LDA predicts that YScSi3N4O3 [Cmm2] (remark: doubtful: it includes the strain energy of another functional's geometry) has a formation energy of -2.5 eV per atom.

PW91 predicts that In2Cu3Ag3 [Pmm2] (remark: doubtful: it includes the strain energy of another functional's geometry) has a formation energy of 0.2 eV per atom.

Experiment gives Ga2S3 (Cc) a formation enthalpy of -122.8 kcal/mol, or -1.065 eV/atom (298 K). LDA predicts that Ga2S3 [Imm2] has a formation energy of -0.8 eV per atom.

PBEsol gives In3GaO6 [Pm] a formation energy of -1.7 eV per atom.